| Crystal | Symmetry | Method | Remark | Result |
|---|---|---|---|---|
| triclinic C<sub>12</sub>H<sub>10</sub>Br<sub>2</sub>N<sub>2</sub>Zn | P-1 | r2SCAN+rVV10 | - | 45 component of the elastic stiffness tensor in Voigt notation 0.3 GPa; 46 component of the elastic stiffness tensor in Voigt notation -2.1 GPa; 56 component of the elastic stiffness tensor in Voigt notation -3.0 GPa |
| monoclinic HgCsAsSe<sub>3</sub> | P2<sub>1</sub>/c | r2SCAN+rVV10 | - | 44 component of the elastic stiffness tensor in Voigt notation 9.8 GPa; 55 component of the elastic stiffness tensor in Voigt notation 6.3 GPa; 66 component of the elastic stiffness tensor in Voigt notation 1.5 GPa; 15 component of the elastic stiffness tensor in Voigt notation -3.2 GPa; 25 component of the elastic stiffness tensor in Voigt notation -1.4 GPa; 35 component of the elastic stiffness tensor in Voigt notation 6.2 GPa |
| orthorhombic MgYRbTe<sub>3</sub> | Cmcm | r2SCAN+rVV10 | - | 44 component of the elastic stiffness tensor in Voigt notation 4.2 GPa; 55 component of the elastic stiffness tensor in Voigt notation 21.3 GPa; 66 component of the elastic stiffness tensor in Voigt notation 16.1 GPa |
| triclinic V<sub>2</sub>OF<sub>5</sub> | P1 | r2SCAN+U | - | 45 component of the elastic stiffness tensor in Voigt notation 6.1 GPa; 46 component of the elastic stiffness tensor in Voigt notation -1.3 GPa; 56 component of the elastic stiffness tensor in Voigt notation 0.7 GPa |
| hexagonal Ta<sub>7</sub>InO<sub>19</sub> | P-6c2 | r²SCAN | - | 11 component of the elastic stiffness tensor in Voigt notation 299 GPa; 12 component of the elastic stiffness tensor in Voigt notation 259 GPa; 13 component of the elastic stiffness tensor in Voigt notation 93.8 GPa; 33 component of the elastic stiffness tensor in Voigt notation 375 GPa; 44 component of the elastic stiffness tensor in Voigt notation 51.1 GPa |
| orthorhombic Rh<sub>3</sub>La<sub>4</sub>Si | Pmm2 | r²SCAN | - | 44 component of the elastic stiffness tensor in Voigt notation 31.4 GPa; 55 component of the elastic stiffness tensor in Voigt notation 7.5 GPa; 66 component of the elastic stiffness tensor in Voigt notation 14.4 GPa |
| monoclinic FeNa<sub>3</sub>S<sub>3</sub> | P2<sub>1</sub>/c | r²SCAN | - | 46 component of the elastic stiffness tensor in Voigt notation 4.0 GPa |
| trigonal Ga<sub>4</sub>Zn<sub>7</sub>Ag | P-3m1 | r²SCAN | - | 11 component of the elastic stiffness tensor in Voigt notation 89.2 GPa; 12 component of the elastic stiffness tensor in Voigt notation 68.2 GPa; 13 component of the elastic stiffness tensor in Voigt notation 66.0 GPa; 33 component of the elastic stiffness tensor in Voigt notation 154 GPa; 44 component of the elastic stiffness tensor in Voigt notation 37.5 GPa; 14 component of the elastic stiffness tensor in Voigt notation 9.2 GPa |
| triclinic V<sub>2</sub>Te<sub>2</sub>O<sub>7</sub>F<sub>2</sub> | P-1 | r2SCAN+U+rVV10 | - | 24 component of the elastic stiffness tensor in Voigt notation 3.2 GPa; 25 component of the elastic stiffness tensor in Voigt notation 14.6 GPa; 26 component of the elastic stiffness tensor in Voigt notation -12.5 GPa; 34 component of the elastic stiffness tensor in Voigt notation -20.2 GPa; 35 component of the elastic stiffness tensor in Voigt notation 31.4 GPa; 36 component of the elastic stiffness tensor in Voigt notation -6.0 GPa |
| triclinic iron(II) ultraphosphate | P-1 | r2SCAN+U | - | 44 component of the elastic stiffness tensor in Voigt notation 30.9 GPa; 55 component of the elastic stiffness tensor in Voigt notation 30.3 GPa; 66 component of the elastic stiffness tensor in Voigt notation 20.4 GPa; 14 component of the elastic stiffness tensor in Voigt notation 2.0 GPa; 15 component of the elastic stiffness tensor in Voigt notation -0.6 GPa; 16 component of the elastic stiffness tensor in Voigt notation -2.7 GPa |
| tetragonal Al<sub>12</sub>Ga<sub>3</sub>Ag | P4/mmm | r²SCAN | elastically unstable | 11 component of the elastic stiffness tensor in Voigt notation 115 GPa; 12 component of the elastic stiffness tensor in Voigt notation 46.5 GPa; 13 component of the elastic stiffness tensor in Voigt notation 66.0 GPa; 33 component of the elastic stiffness tensor in Voigt notation 151 GPa; 44 component of the elastic stiffness tensor in Voigt notation 31.8 GPa; 66 component of the elastic stiffness tensor in Voigt notation -38.4 GPa |
| monoclinic CoW<sub>2</sub>P<sub>3</sub> | C2/m | r²SCAN | - | 46 component of the elastic stiffness tensor in Voigt notation -28.8 GPa |
| scheelite-type lutetium orthovanadate | I4<sub>1</sub>/a | r²SCAN | - | 16 component of the elastic stiffness tensor in Voigt notation 29.7 GPa |
| tetragonal AlPd<sub>3</sub> | P4/mbm | r²SCAN | - | 11 component of the elastic stiffness tensor in Voigt notation 274 GPa; 12 component of the elastic stiffness tensor in Voigt notation 104 GPa; 13 component of the elastic stiffness tensor in Voigt notation 141 GPa; 33 component of the elastic stiffness tensor in Voigt notation 249 GPa; 44 component of the elastic stiffness tensor in Voigt notation 76.8 GPa; 66 component of the elastic stiffness tensor in Voigt notation 37.6 GPa |
| rhombohedral Y<sub>8</sub>Ge<sub>3</sub>AsTe<sub>4</sub> | R-3m | r2SCAN+rVV10 | - | 11 component of the elastic stiffness tensor in Voigt notation 130 GPa; 12 component of the elastic stiffness tensor in Voigt notation 33.9 GPa; 13 component of the elastic stiffness tensor in Voigt notation 44.8 GPa; 33 component of the elastic stiffness tensor in Voigt notation 114 GPa; 44 component of the elastic stiffness tensor in Voigt notation 57.1 GPa; 14 component of the elastic stiffness tensor in Voigt notation -17.5 GPa |
| triclinic SnFe<sub>2</sub>LaO<sub>6</sub> | P1 | r2SCAN+U | - | 24 component of the elastic stiffness tensor in Voigt notation -1.8 GPa; 25 component of the elastic stiffness tensor in Voigt notation -7.2 GPa; 26 component of the elastic stiffness tensor in Voigt notation 0.1 GPa; 34 component of the elastic stiffness tensor in Voigt notation 0.9 GPa; 35 component of the elastic stiffness tensor in Voigt notation 0.9 GPa; 36 component of the elastic stiffness tensor in Voigt notation -1.4 GPa |
| monoclinic CuRh<sub>6</sub>Ni | C2/m | r²SCAN | - | 11 component of the elastic stiffness tensor in Voigt notation 418 GPa; 12 component of the elastic stiffness tensor in Voigt notation 195 GPa; 13 component of the elastic stiffness tensor in Voigt notation 148 GPa; 22 component of the elastic stiffness tensor in Voigt notation 366 GPa; 23 component of the elastic stiffness tensor in Voigt notation 201 GPa; 33 component of the elastic stiffness tensor in Voigt notation 411 GPa |
| YZrRu4 | F-43m | r²SCAN | - | 11 component of the elastic stiffness tensor in Voigt notation 259 GPa; 12 component of the elastic stiffness tensor in Voigt notation 178 GPa; 44 component of the elastic stiffness tensor in Voigt notation 63.5 GPa |
| monoclinic Zn<sub>3</sub>Mg<sub>3</sub>As<sub>4</sub> | Cm | r²SCAN | - | 46 component of the elastic stiffness tensor in Voigt notation 8.3 GPa |
| orthorhombic Au<sub>3</sub>Ba<sub>4</sub>Ge | Pmm2 | r²SCAN | - | 11 component of the elastic stiffness tensor in Voigt notation 51.5 GPa; 12 component of the elastic stiffness tensor in Voigt notation 27.2 GPa; 13 component of the elastic stiffness tensor in Voigt notation 26.3 GPa; 22 component of the elastic stiffness tensor in Voigt notation 55.3 GPa; 23 component of the elastic stiffness tensor in Voigt notation 22.0 GPa; 33 component of the elastic stiffness tensor in Voigt notation 48.7 GPa |
| tetragonal europium(II) bromide | P4/n | r2SCAN+rVV10 | - | 16 component of the elastic stiffness tensor in Voigt notation 1.6 GPa |
| orthorhombic SrBa<sub>2</sub>F<sub>6</sub> | Immm | r²SCAN | - | 44 component of the elastic stiffness tensor in Voigt notation 27.9 GPa; 55 component of the elastic stiffness tensor in Voigt notation 27.8 GPa; 66 component of the elastic stiffness tensor in Voigt notation 26.5 GPa |
| Zr4BiSbAs2 | P-6m2 | r²SCAN | - | 11 component of the elastic stiffness tensor in Voigt notation 162 GPa; 12 component of the elastic stiffness tensor in Voigt notation 73.5 GPa; 13 component of the elastic stiffness tensor in Voigt notation 85.6 GPa; 33 component of the elastic stiffness tensor in Voigt notation 179 GPa; 44 component of the elastic stiffness tensor in Voigt notation 102 GPa |
| ZrMnAl | Amm2 | r²SCAN | - | 44 component of the elastic stiffness tensor in Voigt notation 87.9 GPa; 55 component of the elastic stiffness tensor in Voigt notation 78.5 GPa; 66 component of the elastic stiffness tensor in Voigt notation 77.2 GPa |
| Ca6Ga2O | P21/c | r²SCAN | - | 44 component of the elastic stiffness tensor in Voigt notation 28.7 GPa; 55 component of the elastic stiffness tensor in Voigt notation 25.2 GPa; 66 component of the elastic stiffness tensor in Voigt notation 13.2 GPa; 15 component of the elastic stiffness tensor in Voigt notation -0.2 GPa; 25 component of the elastic stiffness tensor in Voigt notation -2.7 GPa; 35 component of the elastic stiffness tensor in Voigt notation 1.3 GPa |
| monoclinic CuBiSrS<sub>3</sub> | P2<sub>1</sub>/m | r²SCAN | - | 46 component of the elastic stiffness tensor in Voigt notation -0.7 GPa |
| monoclinic Cu<sub>3</sub>TlS<sub>2</sub> | C2/m | r²SCAN | - | 44 component of the elastic stiffness tensor in Voigt notation 12.6 GPa; 55 component of the elastic stiffness tensor in Voigt notation 15.1 GPa; 66 component of the elastic stiffness tensor in Voigt notation 17.0 GPa; 15 component of the elastic stiffness tensor in Voigt notation -2.3 GPa; 25 component of the elastic stiffness tensor in Voigt notation 4.8 GPa; 35 component of the elastic stiffness tensor in Voigt notation 1.1 GPa |
| orthorhombic Al<sub>4</sub>Y | Imma | r²SCAN | - | 44 component of the elastic stiffness tensor in Voigt notation 52.3 GPa; 55 component of the elastic stiffness tensor in Voigt notation 49.4 GPa; 66 component of the elastic stiffness tensor in Voigt notation 68.4 GPa |
| monoclinic AlAs<sub>3</sub>O<sub>9</sub> | Cc | r²SCAN | - | 44 component of the elastic stiffness tensor in Voigt notation 38.6 GPa; 55 component of the elastic stiffness tensor in Voigt notation 49.5 GPa; 66 component of the elastic stiffness tensor in Voigt notation 59.0 GPa; 15 component of the elastic stiffness tensor in Voigt notation -18.6 GPa; 25 component of the elastic stiffness tensor in Voigt notation -2.9 GPa; 35 component of the elastic stiffness tensor in Voigt notation 0.6 GPa |
| rhombohedral CrF<sub>3</sub>·9H<sub>2</sub>O | R3 | r2SCAN+U+rVV10 | - | 15 component of the elastic stiffness tensor in Voigt notation 3.3 GPa |
| orthorhombic MgCaBaAsP | Cmc2<sub>1</sub> | r2SCAN+rVV10 | - | 11 component of the elastic stiffness tensor in Voigt notation 104 GPa; 12 component of the elastic stiffness tensor in Voigt notation 38.5 GPa; 13 component of the elastic stiffness tensor in Voigt notation 25.9 GPa; 22 component of the elastic stiffness tensor in Voigt notation 88.3 GPa; 23 component of the elastic stiffness tensor in Voigt notation 30.8 GPa; 33 component of the elastic stiffness tensor in Voigt notation 54.0 GPa |
| monoclinic AuGe<sub>13</sub>Si<sub>17</sub>P | Pm | r²SCAN | - | 11 component of the elastic stiffness tensor in Voigt notation 143 GPa; 12 component of the elastic stiffness tensor in Voigt notation 54.4 GPa; 13 component of the elastic stiffness tensor in Voigt notation 59.3 GPa; 22 component of the elastic stiffness tensor in Voigt notation 170 GPa; 23 component of the elastic stiffness tensor in Voigt notation 29.6 GPa; 33 component of the elastic stiffness tensor in Voigt notation 167 GPa |